vapor-phase conversion of RhCl3 and GeH4 into RhHCl2 and GeH3Cl by exchange of ligands by ωB97X-D3(BJ) (remark: a ground state's spin is unsure) → singlet TS entropy with respect to the isolated reactants (step 2 of 2, 298 K, 1 bar) -149.8 J/(mol K), zero-point correction to the barrier measured from the separated reactants for step 2 of 2 on the singlet pathway 7.9 kJ mol⁻¹